Computed values

homoepitaxial Rh(100) film grown at 530 K and 0.05 ML/s by PBE barriers and bonds in kinetic Monte Carlo -> common logarithm of the number of islands per square centimeter 12.68, bare area fraction of the seed at θ = 1 ML 12.0 %